r2SCAN+rVV10 predicts that Rb₃FrTeSe (I2₁2₁2₁) has an energy of mixing from FrRb3Te2 and FrRb3Se2 in the P-4m2 structure of 5.215 meV/atom.